Experimentally, InN (P63mc) has a Debye temperature of 660 K (298 K). We ran DFT-PBE on InN (F-43m) and found that its isotropic aggregate V_P is 5.338 km s⁻¹, its polycrystalline transverse sound velocity is 2.783 km s⁻¹ and its Debye temperature from elastic constants is 367.0 K.

We ran MACE-MPA-0 (machine-learned potential) on Y2ScGaN4 (R-3m) and found that its B_0 is 175 GPa.